Simulation summary

r²SCAN+rVV10 gives HfCl4 adsorbed on a full inhibitor layer of benzenethiol (bound by PhSH → C6H5S* + ½ H2; 1.9 per nm²), less one molecule per cell, on bare Ru(0001) slab (1.57 nm² cell) a nearest-neighbour distance from the molecule's Hf to surface Ru of 2.53 Å, a nearest-neighbour distance from the molecule's Cl to surface Ru of 2.48 Å, an elevation of the precursor's Hf above the highest non-hydrogen atom of the undisturbed layer of 0.1 Å and a q_Bader of the adsorbed molecule of -0.45 e.